DFT results

Compound  Symmetry  Case  Functional  Remark  Result
La3MnAlS7  P63  Lu substituting for La, 1 in 6  TASK  not the ground state  total spin moment per cell 10 μB; maximum site-projected spin moment 4.486 μB
VPt7  I4/mmm  (100) surface, 7.8 Å film  HSE06 hybrid DFT  -  calculated bandgap energy 0.00 eV
tetragonal Al₃Fe₄V  P4/mmm  In_Al (site 2 of 2), 1 out of 12  DFT (PBEsol)  doubtful  total spin moment per cell 5.574 μB
rhombohedral Mo₂W₂Ta  R3̄m  -  N12  -  DOS near EF (about ±0.4 eV) 0.481 states/eV per atom
CrRu5Al4  P4/mmm  (101) surface, 11.6 Å film  r2SCAN meta-GGA  doubtful  calculated bandgap energy 0.00 eV
Ni3Se4O10Cl2  C2/m  Fe substituting for Ni (site 1 of 2), 16.7% Fe  HSE06 hybrid DFT  not the ground state  calculated maximum gap around the Fermi energy 3.320 eV; calculated gap between the highest occupied and lowest unoccupied levels 3.320 eV; total spin moment per cell 14 μB; maximum site-projected spin moment 3.627 μB
orthorhombic Al₅Cu₂NiIr₂  Amm2  (010) surface, 6.3 Å thin film  HISS  -  work function 4.86 eV
rhombohedral HgCd₄S₄Se  R3m  -  r2SCAN+D3(BJ)  -  hole effective mass mh* harmonically averaged over directions 0.287 m₀
tetragonal PtLaAs  I4₁md  (110) surface, 7.4 Å thin film  r2SCAN meta-GGA  -  ionization potential 3.59 eV
monoclinic Sc₅AsTe₅  C2/m  (100) surface, 18.1 Å thin film  r2SCAN+SOC  -  work function 3.90 eV
Ge2Te2S  Cmc21  -  DFT (PBEsol)  -  cell length a 3.847 angstrom; b lattice parameter 22.92 angstrom; lattice constant c 5.624 angstrom; density ρ 5.794 g/cm^3; mean NN distance 2.590 angstrom; smallest interatomic separation 2.397 angstrom
monoclinic Ag₂SbF₈  C2/m  (100) surface, 10.0 Å thin film  r2SCAN meta-GGA  -  E_surf 0.17 J/m²
trigonal VHf₂C₃  P3̄m1  N_C (next to 3 Hf and 3 V), 1 out of 12  DFT (PBEsol)  -  energy of substitution -1.89 eV
tetragonal InZn₂Sc₃  P4/mmm  W_Sc (8-fold site), 1 out of 12  PET-OMat-S (machine-learned potential)  -  energy of substitution 2.34 eV
orthorhombic rubidium pentafluoroantimonate (Rb₂SbF₅)  Cmcm  (001) surface, 10.2 Å thin film  DFT (PBEsol)  -  calculated lowest direct band-gap energy E_dir 4.367 eV
orthorhombic Zn₄Mg₃O₇  Imm2  Ca_Mg (site 2 of 2), 1 out of 6  r2SCAN meta-GGA  doubtful  energy of substitution -0.02 eV
L12 Rh₃Nb  -  (111) surface, 8.9 Å thin film  r2SCAN+SOC  -  work function 4.93 eV
rutile iridium dioxide  -  Na_Ir, 1 out of 8  vdW-DF2  doubtful: it includes the strain energy of another functional's geometry  energy of substitution -0.45 eV
tetragonal La₈Ge₅Sn  I4̄  V_La (q = 0) (3-fold site), 28-atom supercell, referenced to the pure elements  DFT (PBEsol)  -  E_f 3.32 eV
Ta3Sn  Pm-3n  Ru substituting for Sn, 1 in 8  DFT (PBEsol)  -  energy of substitution -0.30 eV
tetragonal cobalt distannide (CoSn₂)  I4/mcm  Ru_Co, 1 out of 8  PET-OMat-S (machine-learned potential)  -  energy of substitution -0.28 eV
tetragonal Pt₃CoFe₂  P4/mmm  Ni_Co, 25% Ni doping  r2SCAN meta-GGA  -  DOS near EF (about ±0.4 eV) 0.679 states/eV per atom; spin polarisation in the vicinity of the Fermi level -56.40 %; total spin moment per cell 37.04 μB; maximum site-projected spin moment 3.289 μB
Bi₃Mn₂  -  (0001)-oriented film, ~9 Å thick, outermost Mn replaced by Ti  AM05  doubtful: the result may owe much to the strain of another method's geometry  magnetic moment per atom 0.46 μ_B/atom
BaCaAg2As2  P-3m1  Zn substituting for Ag, 1 in 8  DFT (PBEsol)  -  energy of substitution 0.39 eV